Calculated properties

[DFT (PBE)] tetragonal As₂Fe₂K(101) slab in I4/mmm, #139, 3.6 Å film (remark: doubtful: it includes the strain energy of another functional's geometry): γ_surf = 0.8 J/m2
[PET-OMat-S (machine-learned potential)] CoP in Pnma, Cu substituting for Co, 1 in 16: energy of substitution = 1.9 eV
[PBE+D4] trigonal ordered In₀.₅Al₀.₅P in P3m1, #156, neutral missing indium atom (site 1 of 2), 32-atom cell (remark: doubtful): total spin moment m_s of the cell = 1.044 μ_B
[MACE-MPA-0 (machine-learned potential)] orthorhombic ordered W₀.₁₂₅Mo₀.₈₇₅N in Pmm2, #25: bulk modulus = 415 GPa
[DFT (PBE)] ReS₄V, freestanding sheet: electron affinity = 4.5 eV
[DFT-LDA] 3R-MoSSe in R3m, #160, freestanding sheet, 2 layers (remark: doubtful): electron affinity = 3.9 eV
[r2SCAN meta-GGA] tetragonal Ag₂NiSn(100) slab in P4/nmm, #129, 8.3 Å film (remark: doubtful: it includes the strain energy of another functional's geometry): γ_surf = 1.0 J/m2
[HSE06@PBE] ordered In₀.₅Al₀.₅Te, freestanding sheet (remark: doubtful): ionisation energy = 5.4 eV
[r2SCAN meta-GGA] tetragonal CoSi₃Th in I4mm, #107: D(E) averaged from about 0.4 eV below to about 0.4 eV above E_F = 0.329 states/eV per atom
[DFT (PBEsol)] cubic AlCoNbTa in F4̄3m, #216, niobium-site manganese, 1 in 8: length of lattice vector a = 6.171 Å, average bond length at the dopant site (8 nearest neighbors) = 2.554 Å, lattice volume change on a per-atom basis = -1.831 %
[DFT (PBE)] orthorhombic Ta₂O₅ (ditantalum pentoxide) in Cmmm, #65, (010) facet, 19.5 Å film: electron affinity = 4.6 eV [observed: Ta2O5 (phase not stated): electron affinity = 3.2 eV]
[PBE+D3] In2SbP in P-4m2: energy relative to the composition-weighted average of InP and InSb in their F4̄3m forms = 47.36 meV/atom